IrScSb in No. 216
functional: r²SCAN+rVV10
net moment: 0.0 μB/atom

NF3 in No. 148
functional: BSE on r²SCAN
linear dichroism of the F K edge: 2.96 Mb
depth of the F K edge's first peak under the conduction band by the Bethe-Salpeter equation: 8.8 eV

RuS in No. 194
functional: r2SCAN
energy of formation: -0.2 eV/atom

LiZnTiWO6 in R3
functional: r²SCAN+rVV10
energy of formation: -2.5 eV/atom